Computed values

a-SiO2 (4.1 Si-CH3/nm²), C atom (in C2H6In; bonded to 3 H and In; one of 2 alike) of reacted InMe3 (split into C2H6In (on O) and CH3 (on Si)), θ = 0.69 nm⁻² / r2SCAN ΔSCF on r2SCAN+rVV10 geometries (remark: not checked against measurements; one small patch, and a learned potential made the glass; other products may be lower) / chemical shift ΔEb of the C 1s core level relative to C with 3 H and one In as bonded neighbours in an isolated In(CH3)3 molecule -0.13 eV / initial-state part of the C 1s shift (relative to C bonded to 3 H and In in gaseous InMe3) 0.77 eV / final-state (screening) part of the C 1s shift (relative to C bonded to 3 H and In in gaseous InMe3) -0.90 eV
fluorine-passivated Si(100)-2×1 surface with a single F on every dimer atom, C atom (in C5H13AlO; bonded to 3 H and Al; one of 2 alike) of reacted AlMe2(OiPr) (turned into C5H13AlFO (with F from the slab, on Si)), θ = 0.85 nm⁻² / r2SCAN ΔSCF on r2SCAN+rVV10 geometries (remark: not checked against measurements; other products may be lower) / C 1s binding energy shift relative to C bonded to 3 H and Al in gas-phase AlMe2(OiPr) -0.75 eV / initial-state part of the C 1s shift (relative to C bonded to 3 H and Al in gaseous AlMe2(OiPr)) 0.52 eV / final-state (screening) part of the C 1s shift (relative to C bonded to 3 H and Al in gaseous AlMe2(OiPr)) -1.27 eV
amorphous Al2O3 with 7.2 OH per nm², C atom (in C2H6Al; bonded to 3 H and Al; one of 2 alike) of reacted AlMe3 (split into C2H6Al (on O) and CH3 (on Al)), coverage 0.90 per nm² / HSE06 ΔSCF on r2SCAN+rVV10 geometries (remark: not checked against measurements; one small patch, and a learned potential made the glass; the surface is metastable, as it has a lower form; other products may be lower) / C 1s binding energy shift relative to C bonded to 3 H and Al in gas-phase trimethylaluminum -1.41 eV
hydroxylated (-111) surface of monoclinic HfO2 with 2.3 terminal and 2.3 bridging OH groups per nm², C atom (in C6H16HfN2; bonded to 3 H and C; C-C 1.53 Å) of the adsorbed product of the step O-H* + O-Hf(NEtMe)3* → (O)2Hf(NEtMe)2* + HNEtMe (earlier: Hf(NEtMe)4 binds at O-H and loses NEtMe as HNEtMe), θ = 0.76 nm⁻² / HSE06 ΔSCF on r2SCAN+rVV10 geometries (remark: not checked against measurements; the product may have lower forms) / BE(C 1s) − BE(C 1s of C bonded to 3 H and one C in Hf(NEtMe)4 gas) -0.57 eV
Ru(0001), with a quarter layer of O in hcp hollows (2×2), C atom (in C2H5Zn; bonded to 3 H and C) of the adsorbed product of the step ZnEt2 → ZnEt* + Et*, coverage 0.99 per nm² / RPBE ΔSCF on r2SCAN+rVV10 geometries (remark: not checked against measurements; the product may have lower forms; the hole is probably overscreened in this small cell) / shift in carbon 1s binding energy from that of C bonded to 3 H and C in diethylzinc (DEZ) vapor, once the pre-adsorption surface work function is added -0.94 eV
C in Fd-3m, Al on C's site next to interstitial H, charge 0, atom: C with 3 C at 1.49 to 1.52 Å and 1 Al at 1.72 Å, 1.7 Å from the defect / HSE06 ΔSCF on r2SCAN geometries (remark: such values missed their lab check) / change in carbon 1s binding energy from its perfect-crystal value -2.08 eV
Ir(111), with a quarter layer of O in fcc hollows (2×2), C atom (bonded to H and 2 C; C-C 1.36 to 1.47 Å; one of 2 alike) of intact adsorbed MgCp2, coverage 0.98 per nm² / PBEsol ΔSCF on r2SCAN+rVV10 geometries (remark: not checked against measurements; partly dissociated, with a bond stretched by over 18%) / core-level C 1s binding-energy shift (relative to C bonded to H, 2 C and Mg in gaseous MgCp2, after adding the adsorbate-free surface's work function) -0.80 eV
clean Mo(110), C atom (bonded to H and 2 C; one of 2 alike) of intact adsorbed RuCp2, θ = 0.89 nm⁻² / PBEsol ΔSCF on r2SCAN+rVV10 geometries (remark: not checked against measurements; partly dissociated, with a bond stretched by over 18%) / EB(C 1s) + Φ(adsorbate-free surface) − EB(C 1s, C bonded to H, 2 C and Ru in RuCp2 gas) -1.48 eV
bare TiN(100), C atom (bonded to H and 2 O) of intact adsorbed HCOOH, coverage 0.86 per nm² / RPBE ΔSCF on r2SCAN+rVV10 geometries (remark: not checked against measurements; at best metastable, as a reacted form is lower) / ΔBE(C 1s) vs. C bonded to H and 2 O in HCOOH(g) (adsorbate-free surface work function added) -5.48 eV
clean β-Ga2O3(010) surface, C atom (in C2H6N; bonded to 3 H and N; one of 2 alike) of the adsorbed product of the step SiMe3(NMe2) → SiMe3* + NMe2*, θ = 0.73 nm⁻² / HSE06 ΔSCF on r2SCAN+rVV10 geometries (remark: not checked against measurements; the surface is metastable, as it has a lower form; the product may have lower forms) / XPS chemical shift of C 1s with respect to C bonded to 3 H and one N in gaseous (dimethylamino)trimethylsilane -0.06 eV
bare (110) face of NiAl, C atom (in a molecule with no bond to the surface; bonded to H, 2 C and Ru; one of 8 alike) of intact adsorbed Ru(EtCp)2, θ = 1.08 nm⁻² / PBEsol ΔSCF on r2SCAN+rVV10 geometries (remark: not checked against measurements; the hole is probably overscreened in this small cell) / shift in carbon 1s binding energy from that of carbon bonded to H, 2 C and Ru in gaseous bis(ethylcyclopentadienyl)ruthenium, 1.43, 1.43 and 2.18 Å from its non-hydrogen neighbors, once the adsorbate-free surface's work function is added -0.86 eV
clean Cu(111), C atom (bonded to 2 H and 2 C; one of 2 alike) of intact adsorbed BuNH2, θ = 1.14 nm⁻² / RPBE ΔSCF on r2SCAN+rVV10 geometries (remark: not checked against measurements; the hole is probably overscreened in this small cell) / core-level C 1s binding-energy shift (relative to C bonded to 2 H and 2 C in gaseous BuNH2, 1.52 and 1.52 Å from its heavy neighbours, after adding the adsorbate-free surface's work function) -0.76 eV
clean Rh(111), C atom (bonded to 3 H and N; one of 2 alike) of intact adsorbed HNMe2, θ = 1.01 nm⁻² / PBEsol ΔSCF on r2SCAN+rVV10 geometries (remark: not checked against measurements) / core-level C 1s binding-energy shift (relative to C bonded to 3 H and N in gaseous HNMe2, after adding the adsorbate-free surface's work function) -0.72 eV
amorphous InGaZnO4 with 6.9 OH groups/nm², C atom (bonded to 3 H and C; one of 2 alike) of intact adsorbed AlMe2(OiPr), θ = 0.86 nm⁻² / r2SCAN ΔSCF on r2SCAN+rVV10 geometries (remark: not checked against measurements; one small patch, and a learned potential made the glass; the surface is metastable, as it has a lower form; a bond of the surface opens) / shift in carbon 1s binding energy from that of carbon bonded to 3 H and one C in gaseous dimethylaluminium isopropoxide -0.87 eV / initial-state part of the C 1s shift (relative to C bonded to 3 H and C in gaseous AlMe2(OiPr)) 0.03 eV / final-state (screening) part of the C 1s shift (relative to C bonded to 3 H and C in gaseous AlMe2(OiPr)) -0.90 eV
clean W(110), C atom (bonded to 3 H and N; one of 2 alike) of intact adsorbed SiMe3(NMe2), θ = 0.88 nm⁻² / PBEsol ΔSCF on r2SCAN+rVV10 geometries (remark: not checked against measurements) / C 1s core-level shift vs. C bound to 3 H and N in gas-phase DMATMS after adding the work function of the adsorbate-free surface -0.59 eV